Calculated properties

According to PBEsol+U, BaPBiO6 [P312] (remark: doubtful) has a hole conductivity effective mass (directional harmonic mean) of 4.543 m0. At the r2SCAN level, francium silver mercury sulfide (FrAgHgS2) [I-4m2, No. 119] shows a hole conductivity effective mass (directional harmonic mean) of 0.545 m0. According to r2SCAN, L12 FePd3 [Pm-3m, No. 221] (pressure: 7.5 GPa) (remark: without LO-TO splitting) has a maximum zone-center phonon frequency (no LO-TO splitting) of 238 cm-1. According to PBEsol, CdGa4P4S [R3m, No. 160] has an electron effective mass of 0.14 m0. At the r2SCAN level, scandium silicide (ScSi2) [P2_1/m, No. 11] (at the lattice parameters of TiSi2) (remark: without LO-TO splitting) shows a maximum zone-center phonon frequency (no LO-TO splitting) of 506 cm-1. According to PET-MAD-S 1.6 (machine-learned potential), Cu2HgSiSe4 [I-42m, No. 121] has a G_Hill of 25.19 GPa, a Young's modulus (Voigt–Reuss–Hill average) of 66.68 GPa, an elastic constant C11 of 85.18 GPa, an elastic constant C12 of 54.98 GPa, an elastic constant C13 of 52.05 GPa and an elastic constant C33 of 78.52 GPa. According to r2SCAN, CoNi2In3 [P4/mmm] has a calculated band gap Eg of 0.00 eV. At the r2SCAN level, intermetallic Ca10CuAg [I4/mmm, No. 139] (ε_biax = +2.4% in the (110) plane, all other strains zero) shows a mean nearest-neighbour (NN) spacing of 3.486 Å, a minimum first-shell distance around Ag of 3.209 Å and a longest center-to-vertex distance in the Ag coordination polyhedron of 3.209 Å. According to rMS-RPBEl, Cu3AsSe4 [P-43m, No. 215] has an atomic volume of 21.8 Å3/atom. According to r2SCAN, ScAl2CNO [R-3m, No. 166] (uniaxial strain ε = -3% along [11-20]) has a mean transverse strain ε_trans of 0.773 %. At the HSE06 level, cesium potassium bromide (CsK2Br3) [Immm, No. 71] shows a calculated minimum vertical band gap of 5.505 eV. According to r2SCAN, intermetallic VPt4 [I4/m, No. 87] has a DOS near EF (about ±0.2 eV) of 1.155 states/eV per atom.